HSE06 at r²SCAN's lattice gives a Sb–N defect pair (Sb(Si)–N(i)) in c-Si (charge +2, Cs symmetry, local vibrational mode: the 2nd highest of 2) a harmonic vibrational frequency (64-site supercell, single k-point) of 855 cm^-1.
r²SCAN+rVV10 predicts that the band of the C-H stretch of CH2 bonded to C and N (the lower in wavenumber of 2 such; 5 modes per cell) at the reacting site after the step N-H* + Hf(NEtMe)4 → N-Hf(NEtMe)3* + HNEtMe on α-cristobalite SiO2(101) with a surface NH2 density of 4.9 nm⁻² (1.6 nm² cell) (remark: such values missed their lab check in r2SCAN+rVV10; one of several forms of this termination; the product may have lower forms) has an intensity-weighted average harmonic wavenumber of 2919 cm^-1, an anharmonic vibrational frequency in the Morse approximation of 2779 cm^-1 and a harmonic wavenumber with deuterium substituted for hydrogen of 2140 cm^-1.
rev-vdW-DF2 gives the band of the bend of OH bonded to two Hf (mixed with the Hf-O stretch of OH bonded to two Hf; the 5th highest in wavenumber of 5 such; one mode per cell) at the reacting site after the step (O)2HfCl2* + H2O → (O)2HfCl(OH)* + HCl (earlier: HfCl4 binds at O-H and loses Cl as HCl, then the grafted group loses Cl as HCl to another O-H) on HfO2(-111) (monoclinic, hydroxylated, terminal OH 2.3/nm², bridging OH 2.3/nm²) (1.3 nm² cell) (remark: such values missed their lab check in r2SCAN+rVV10; the product may have lower forms) a harmonic wavenumber of 550 cm^-1.
DFT (r2SCAN) predicts that a Be–H defect pair (Be(Si)–H(i)) in 4H-SiC (4H polytype, charge -1, nearly C3v symmetry, local vibrational mode: the highest of 4, mainly a stretch of C-H) (remark: rough, as the stretch pulls hard on its neighbours) has a harmonic wavenumber of 3325 cm^-1, a harmonic LVM frequency ω after D-for-H substitution at the defect of 2420 cm^-1 and a harmonic LVM frequency ω with ¹³C instead of ¹²C at one C neighbor 1.07 Å from the defect H atom of 3317 cm^-1.
DFT (r2SCAN) predicts that a C–H defect pair (C(Si)–H(i)) in beta-Si3N4 (P6_3/m) (charge +1, C1 symmetry, local vibrational mode: the 3rd highest of 5, shared by the defect's C and H) has a harmonic wavenumber of 1207 cm^-1, a harmonic frequency with ¹³C substituted for ¹²C at the defect C atom of 1201 cm^-1 and a harmonic LVM frequency for ¹⁵N instead of ¹⁴N at one nitrogen located 1.00 Å from the defect hydrogen of 1203 cm^-1.
DFT (r2SCAN) gives a N–H defect pair (N(Ge)–H(i)) in diamond-cubic Ge (at the measured lattice, charge 0, C3v symmetry, local vibrational mode: the highest of 4, mainly a stretch of N-H) (remark: rough, as the stretch pulls hard on its neighbours) a harmonic wavenumber of 2665 cm^-1, a harmonic vibrational frequency (64-site supercell, single k-point) of 2657 cm^-1, a harmonic LVM frequency ω after D-for-H substitution at the defect of 1950 cm^-1 and a harmonic wavenumber after ¹⁴N → ¹⁵N isotopic substitution at the defect N atom of 2658 cm^-1.
rev-vdW-DF2 predicts that the band of the O-H stretch of weakly hydrogen-bonded OH bonded to two Al (the higher in wavenumber of 2 such; 2 modes per cell) at the reacting site after the step O-H* + MoOCl4 → O-MoOCl3* + HCl on hydroxylated α-Al2O3(0001) slab bearing 15.3 bridging OH per square nanometer of surface (1.4 nm² cell) (remark: such values missed their lab check in r2SCAN+rVV10; the product may have lower forms) has an intensity-weighted average harmonic wavenumber of 3562 cm^-1.